First-principles data

Formula & Symmetry & Case & Method & Remark & Ionization potential [eV] & measured \\
\hline
orthorhombic ZnTe (010) & No. 59 & 13.2-Å-thick slab & HSE & - & 5.56 & ZnTe (F-43m): ionisation energy 5.79 eV \\
In3P2Sb & Cmc21 & (110) surface, 4.2 Å film & HISS+SOC & - & 5.98 & - \\
tetragonal Al$_2$SrTe$_4$ (100) & No. 97 & 16.4-Å-thick slab & LDA & - & 5.72 & - \\
rhombohedral AlGaP$_2$ (11$\bar{2}$0) & No. 166 & 9.6-Å-thick slab & TASK & - & 5.33 & - \\
monoclinic Bi$_2$Sb$_4$STe$_8$ & No. 8 & sheet, 1 ML & LDA & - & 5.25 & - \\
In2PSb & Ima2 & (100) surface, 10.9 Å film & GGA-PBEsol & - & 4.76 & - \\
monoclinic In$_2$Po$_5$ & No. 12 & sheet, 1 ML & LDA & - & 4.53 & - \\
orthorhombic CdSiN$_2$ (010) & No. 33 & 6.7-Å-thick slab & SCAN+rVV10 & - & 5.78 & - \\
orthorhombic ZnBeSe$_2$ (100) & No. 31 & 9.5-Å-thick slab & LDA & - & 6.04 & - \\
monoclinic AlGaInP$_3$ (010) & No. 9 & 5.9-Å-thick slab & r²SCAN & - & 5.52 & - \\
monoclinic PtSn$_4$S$_9$Se & No. 8 & sheet, 1 ML & r²SCAN+D3(BJ)+SOC & doubtful & 6.77 & - \\
rhombohedral AlBAs$_2$ (11$\bar{2}$0) & No. 160 & 9.2-Å-thick slab & HSE & - & 5.47 & - \\